First-principles data

A (010) slab of monoclinic V3Ti5C2N2 in Cm (slab thickness = 10.2 Å) was studied in SOGGA, where its net magnetic moment equals 0.2 μB per atom.
Within MACE-MPA-0 (machine-learned potential), rhombohedral Cd3Mg2SeTe4 in R3m is found to have a volume of 34 Å³ per atom.
Within DFT (PBEsol), a (100) slab of monoclinic Pd5V2 in C2/c (slab thickness = 12.1 Å) is found to have a surface energy of 2.0 J/m².
A sheet of Nb2Se in P4/nmm (2 layers) was studied in r²SCAN-L, where its density of states within about 0.2 eV of the Fermi level equals 0.625 states/eV per atom.
tetragonal Pt6Co6WMoTi2 in I-42m was studied in DFT (PBEsol), where its density equals 14.81 g/cm³, its mean distance to the nearest neighbour equals 2.618 Å, its lattice constant a equals 5.300 Å, its lattice constant c equals 15.16 Å, its mean distance from Mo to its 12 nearest neighbours equals 2.668 Å and its mean distance from W to its 12 nearest neighbours equals 2.669 Å.
Within r2SCAN meta-GGA, N substituting for C (site 3 of 7) in 21R-SiC in R3m (14.3% N) is found to have a lattice constant a of 3.071 Å, a lattice constant c of 52.46 Å, a mean distance from the doped site to its 4 nearest neighbours of 1.892 Å and a change in volume per atom of -1.212 %.
The (001) surface of Ta5Mo2 in C2/m (14.3 Å film) was studied in optB88-vdW, where its work function equals 4.0 eV.
Within r²SCAN+D3(BJ), rhombohedral ZrBrCl in R3m is found to have a hole mass (harmonic mean over directions) of 0.663 m_e.